DFT results

ordered Cd$_{0.2}$Zn$_{0.8}$S$_{0.8}$Te$_{0.2}$ (R3m) by r2SCAN => volume 22.4 Å³ per atom